Calculated properties

r2SCAN+rVV10 gives a 2 QL α-In2Se3 film (octahedral sides in, tetrahedral sides out) sheared from AbBcA BaCcB to AbBcA CbAaC stacking order (strain: -1% biaxial, stacking order: bottom → top, anions: uppercase) (remark: not checked against measurements) a magnitude of the electrostatic potential step across a lone α-In2Se3 layer on this lattice of 1.379 V, a 2D elastic constant C11 of one layer of 80.3 N/m and a 2D elastic constant C12 of one layer of 33.8 N/m.